compound; case; method; remark; result
Co diffusion along the Σ19 (331)[1-10] symmetric tilt grain boundary in fcc Cu; -; RPBE; the same calculation in r2SCAN missed its lab check; "Co–V pair migration energy along [11̄0] (Cu sites) 0.35 eV; Co–V pair migration energy along [116̄] (Cu sites) 0.41 eV; Co interstitial(cy) migration barrier along [11̄0] 0.44 eV; Co interstitial(cy) migration barrier along [116̄] 0.52 eV"
Co diffusion along the coherent interface of Cu(111) with two sheets of h-BN; coincidence-site match of 1:1 surface cells, θ = 0°, BN strain 0.7%, 0.7%; RPBE+D4; "the same calculation in r2SCAN missed its lab check; an idealized interface"; "Co–V pair migration energy along [1̄01] (Cu sites) 0.92 eV; Co–V pair migration energy along [12̄1] (Cu sites) 0.92 eV"